MgZn3S2SeTe in Pm | DFT (r2SCAN) | direction-averaged hole mass mh (harmonic mean) 0.491 m_0 | maximum zone-centre vibrational frequency of the computational cell 378.9 cm^-1 | Zn₄S₂SeTe–Mg₄S₂SeTe mixing energy (Pm endmembers as reference) 41.26 meV atom⁻¹
FrAgS in Cmcm, No. 63 | DFT (r2SCAN) | direction-averaged hole mass mh (harmonic mean) 0.551 m_0
Zn₅SeTe₄ in R3m, No. 160 | DFT (r2SCAN) | direction-averaged hole mass mh (harmonic mean) 0.247 m_0
AlSiS₃ in P-31m, No. 162 | DFT (r2SCAN) | direction-averaged hole mass mh (harmonic mean) 0.502 m_0 | maximum zone-centre vibrational frequency of the computational cell 517.5 cm^-1
Cd₂ThS₄ in Cmmm, No. 65 | DFT (r2SCAN) | direction-averaged hole mass mh (harmonic mean) 0.514 m_0
HfZrPt₂S₈ in C2/m, No. 12 | HSE06+D3(BJ) | direction-averaged hole mass mh (harmonic mean) 0.728 m_0 | G_Hill 40.52 GPa | polycrystalline Young's modulus (Hill) 97.55 GPa | maximum zone-centre vibrational frequency of the computational cell 375.6 cm^-1 | HfPtS₄–ZrPtS₄ mixing energy (P-3m1 endmembers as reference) 0.252 meV atom⁻¹ | Poisson's ratio (Voigt–Reuss–Hill average) 0.204
MgZn₅Se₂Te₄ in P3m1, No. 156 | DFT (r2SCAN) | direction-averaged hole mass mh (harmonic mean) 0.320 m_0
Ga2Al2P3Sb in Cm | DFT (r2SCAN) | direction-averaged hole mass mh (harmonic mean) 0.250 m_0 | maximum zone-centre vibrational frequency of the computational cell 446.7 cm^-1
Sr₂SCl₂ in R-3m, No. 166 | LMBJ (remark: doubtful) | direction-averaged hole mass mh (harmonic mean) 1.847 m_0
CaMg₂P₂ in P-3m1, No. 164 | MGGAC | direction-averaged hole mass mh (harmonic mean) 0.430 m_0
Mg₅S₂Se₃ in Imm2, No. 44 | mBJ | direction-averaged hole mass mh (harmonic mean) 0.992 m_0
Cu₂MgI₄ in I-42m, No. 121 | DFT (r2SCAN) | direction-averaged hole mass mh (harmonic mean) 0.875 m_0 | maximum zone-centre vibrational frequency of the computational cell 269.4 cm^-1
GaAl₂BN₄ in R3m, No. 160 | DFT (r2SCAN) | direction-averaged hole mass mh (harmonic mean) 0.640 m_0
ScSb₃STe₅ in R3m, No. 160 | optB88-vdW (remark: doubtful: the gap is so narrow that the bands may be inverted) | direction-averaged hole mass mh (harmonic mean) 0.077 m_0
Li₂MgGeTe₄ in I-4, No. 82 | DFT-PBEsol | direction-averaged hole mass mh (harmonic mean) 0.375 m_0 | G_Hill 8.86 GPa | polycrystalline Young's modulus (Hill) 23.91 GPa | C11 34.15 GPa | C12 20.44 GPa
In2Te5 in I4/m | DFT (LDA) | direction-averaged hole mass mh (harmonic mean) 0.240 m_0 | G_Hill 17.68 GPa | polycrystalline Young's modulus (Hill) 43.15 GPa | C11 53.26 GPa | C12 9.38 GPa
CaBi₂S₄ in R-3m, No. 166 | r²SCAN+rVV10 | direction-averaged hole mass mh (harmonic mean) 0.887 m_0
Sr₂SeI₂ in P-3m1, No. 164 | r²SCAN+D3(BJ) | direction-averaged hole mass mh (harmonic mean) 0.732 m_0
ZnHfO₃ in R-3, No. 148 | r²SCAN+rVV10 (remark: doubtful) | direction-averaged hole mass mh (harmonic mean) 1.568 m_0
ScAl₅N₆ in P3m1, No. 156 | TM | direction-averaged hole mass mh (harmonic mean) 1.392 m_0
MgZnCd₅O₇ in Cm, No. 8 | DFT (r2SCAN) | direction-averaged hole mass mh (harmonic mean) 0.374 m_0 | maximum zone-centre vibrational frequency of the computational cell 559.3 cm^-1 | MgZn₆O₇–MgCd₆O₇ mixing energy (Imm2 endmembers as reference) 4.417 meV atom⁻¹
Cs₃Na₃P₂ in R-3m, No. 166 | v2-sregTM (remark: doubtful) | direction-averaged hole mass mh (harmonic mean) 1.894 m_0
Sr₃STe₂ in P-3m1, No. 164 | mTASK | direction-averaged hole mass mh (harmonic mean) 0.536 m_0
Mg₂ZnCd₂O₅ in Imm2, No. 44 | DFT-PBEsol | direction-averaged hole mass mh (harmonic mean) 1.218 m_0 | G_Hill 31.03 GPa | polycrystalline Young's modulus (Hill) 85.50 GPa | maximum zone-centre vibrational frequency of the computational cell 560.6 cm^-1 | Mg₂Zn₃O₅–Mg₂Cd₃O₅ mixing energy (Imm2 endmembers as reference) 0.133 meV atom⁻¹ | Poisson's ratio (Voigt–Reuss–Hill average) 0.378
Ag₄HfTe₃S in Cm, No. 8 | DFT-PBEsol | direction-averaged hole mass mh (harmonic mean) 0.803 m_0 | G_Hill 16.80 GPa | polycrystalline Young's modulus (Hill) 44.99 GPa | Poisson's ratio (Voigt–Reuss–Hill average) 0.339 | longitudinal acoustic velocity (polycrystalline average) 3.142 km/s
AlGa₃S₄Te₂ in Cm, No. 8 | hybrid DFT (HSE06) | direction-averaged hole mass mh (harmonic mean) 1.666 m_0 | Ga₂S₂Te–Al₂S₂Te mixing energy (I41md endmembers as reference) 0.253 meV atom⁻¹
RaAl₂Br₆ in R3, No. 146 | rev-vdW-DF2 (remark: doubtful) | direction-averaged hole mass mh (harmonic mean) 2.099 m_0
Ba₂SrPbTe₂S₂ in P2/m, No. 10 | DFT (r2SCAN) (remark: doubtful) | direction-averaged hole mass mh (harmonic mean) 0.547 m_0
LuYTa₂O₈ in P2, No. 3 | DFT-PBEsol | direction-averaged hole mass mh (harmonic mean) 1.872 m_0 | G_Hill 72.78 GPa | polycrystalline Young's modulus (Hill) 188.6 GPa | Poisson's ratio (Voigt–Reuss–Hill average) 0.295 | longitudinal acoustic velocity (polycrystalline average) 5.350 km/s
Cs2LiAlCl6 in P-3m1 | DFT-PBEsol | direction-averaged hole mass mh (harmonic mean) 2.017 m_0 | G_Hill 7.42 GPa | polycrystalline Young's modulus (Hill) 18.94 GPa | C11 28.96 GPa | C12 9.55 GPa
FeTeSe in Pmn21 | DFT (r2SCAN) | direction-averaged hole mass mh (harmonic mean) 0.527 m_0
Cs₂NaTaTe₄ in I-42m, No. 121 | DFT-PBEsol | direction-averaged hole mass mh (harmonic mean) 0.746 m_0 | G_Hill 4.95 GPa | polycrystalline Young's modulus (Hill) 13.21 GPa | C11 29.75 GPa | C12 6.44 GPa | C13 4.80 GPa